First-principles data

compound  case  theory  length of the new Zn-In bond in the product [Å]  length of the new C-In bond in the product [Å]
clean InN(0001)-2×2 with In adatoms  reaction Zn(C2H5)2(g) → ZnC2H5* + C2H5* (dissociative adsorption; ZnC2H5 goes to the In rest atom and C2H5 to the In adatom) at an adatom and the nearest rest atom (bare In and bare In), 1.30 nm² cell  r2SCAN+rVV10  2.76  2.19